Task: estimate the DFT-PBE result for In substituting for Zn in β-brass (CuZn) in Pm-3m, cubic (1 in every 16 substituted).
Answer: substitution energy 0.54 eV

Task: estimate the DFT-PBEsol result for Mo substituting for Hf in HfTa2C3 in I4/mmm, tetragonal (1 in every 5 substituted).
Answer: substitution energy 2.10 eV

Q: What does DFT-PBEsol give for Sb substituting for Si (site 2 of 2) in 4H-carborundum (1 in every 16 substituted) (remark: doubtful)?
A: The substitution energy is 4.53 eV.

Task: estimate the PBE+D3(BJ) result for Sb substituting for Sn in kesterite-type copper zinc tin selenide (1 in every 4 substituted) (remark: doubtful: it includes the strain energy of another functional's geometry).
Answer: substitution energy 1.10 eV

Task: estimate the PET-OMAD-S (machine-learned potential) result for Bi substituting for Sn (next to 4 Si) in SnGeSi3 in Cm, monoclinic (1 in every 6 substituted).
Answer: substitution energy 0.93 eV

Q: What does PET-OMat-S (machine-learned potential) give for As substituting for C in Si5C in I-4m2, tetragonal (1 in every 5 substituted)?
A: The substitution energy is -1.77 eV.

Task: estimate the PBEsol+D3 result for Zn substituting for In in a sheet of InGa3Se4 (1 in every 4 substituted) (remark: doubtful: it includes the strain energy of another functional's geometry).
Answer: substitution energy 0.98 eV

Q: What does PBE+rVV10L give for Hf substituting for Sn in Heusler LiAg2Sn in Fm-3m (1 in 8) (remark: doubtful: it includes the strain energy of another functional's geometry)?
A: The substitution energy is 1.71 eV.

Task: estimate the MACE-MPA-0 (machine-learned potential) result for As substituting for S (next to 3 Ta) in MoTaS2Se2 in P3m1 (1 in 8) (remark: doubtful: it includes the strain energy of another functional's geometry).
Answer: substitution energy 1.53 eV

Q: What does DFT-r2SCAN give for S substituting for N (next to 2 Ge and 1 Si) in Ge3Si3N8 in P-6 (1 in 16) (remark: doubtful: it includes the strain energy of another functional's geometry)?
A: The substitution energy is 4.10 eV.

Q: What does MACE-MPA-0+D3(BJ) (machine-learned potential) give for N substituting for O in orthorhombic mercury monoxide (1 in every 16 substituted)?
A: The substitution energy is 3.64 eV.

Task: estimate the DFT-PBE result for Zn substituting for Al (next to 8 Al, 2 Nb and 2 Ta) in TaNbAl6 in C2/m, monoclinic (1 in every 18 substituted) (remark: doubtful: it includes the strain energy of another functional's geometry).
Answer: substitution energy 0.31 eV